{"compound": "BeZn4S5", "space_group": "I-4m2, #119", "system": "under biaxial strain of +1.2% in the (001) plane", "method": "PET-OMAD-S+D3(BJ) (machine-learned potential)", "volume [Å³/atom]": 17.8}
{"compound": "B2NP", "space_group": "I-42d", "system": "-3.6% biaxial strain in the (001) plane", "method": "r²SCAN", "volume [Å³/atom]": 8.1}